r2SCAN+rVV10 run on Cl38FHK8PbSn7Sr8 [P1, no. 1] finished: net moment = 0.00 μB/atom
DFT-r2SCAN run on AlFe3Ni5 [Cmmm, no. 65] finished: net moment = 1.27 μB/atom
DFT-r2SCAN run on CoTe2V [P-3m1, no. 164] finished: net moment = 1.01 μB/atom
DFT-r2SCAN run on CoNi3Ga4 [Im-3m] finished: net moment = 0.22 μB/atom